First-principles data

compound & space group & functional & result \\
\hline
F6MoRbZn & Imma, #74 & r²SCAN+U & electron occupation of the 4p subshell per rubidium atom 6.0; normalized first moment of the occupied Rb 4p projected density of states about the VBM -10.13 eV; electron occupation of the 3d subshell per zinc atom 9.9; normalized first moment of the occupied Zn 3d projected density of states about the VBM -4.28 eV; electron occupation of the 4d subshell per molybdenum atom 3.8; normalized first moment of the occupied Mo 4d projected density of states about the VBM -2.67 eV \\
La2Ru2Zn15 & R-3m, #166 & r2SCAN & D(E_F) 0.28 per eV per atom \\
CaLaPt2P2 & P-3m1 & r2SCAN & absorption cross section per particle volume (C_abs/V) for a small sphere immersed in water, 400 to 700 nm 19 μm²/μm³; absorption cross section per particle volume (C_abs/V) for a small sphere immersed in water, 700 to 1350 nm 6.6 μm²/μm³ \\
Br4GeLiRb & P21/m, #11 & HSE06 & theoretical band-gap energy 3.5 eV \\
Ta4V9 & R-3m, #166 & r2SCAN & net μ_spin (SOC) 0.95 μB per formula unit \\
AlNiPt2 & Cmmm, #65 & r2SCAN & incompressibility 221 GPa \\
Ca3MnAl3Si2 & P-62m & r2SCAN & average Bader volume per Ca atom 13.6 Å^3; average Bader volume per Mn atom 23.6 Å^3; average Bader volume per Al atom 17.8 Å^3; average Bader volume per Si atom 33.4 Å^3 \\
Cu2H3KO10Se2 & C2/m, #12 & r²SCAN+U & mean net atomic charge of K from Bader analysis 0.89 e; mean net atomic charge of Cu from Bader analysis 1.33 e; mean net atomic charge of H from Bader analysis 0.64 e; mean net atomic charge of Se from Bader analysis 2.98 e; mean net atomic charge of O from Bader analysis -1.14 e \\
ordered Sr0.375Ca0.625Te & R-3m, #166 & HSE06 & theoretical direct band gap 2.32 eV; theoretical SOC-corrected band gap 2.02 eV; theoretical minimum direct band gap with spin-orbit coupling 2.02 eV \\
MgHf4S8 & C2/m & r2SCAN & mean net atomic charge of Mg from Bader analysis 1.71 e; mean net atomic charge of Hf from Bader analysis 2.11 e; mean net atomic charge of S from Bader analysis -1.27 e \\
La4Au2N & Cmce & r2SCAN & Fermi-level DOS projected onto La 5d orbitals (per eV per La atom) 0.84; Fermi-level DOS projected onto La 4f orbitals (per eV per La atom) 0.072; Fermi-level DOS projected onto Au 5d orbitals (per eV per Au atom) 0.066; Fermi-level DOS projected onto N 2p orbitals (per eV per N atom) 0.057 \\
Al4LaNi2Zn & Immm, #71 & r2SCAN & reflectivity at 450 nm 53 %; reflectivity at 550 nm 51 %; reflectivity at 633 nm 50 %; reflectivity at 650 nm 51 % \\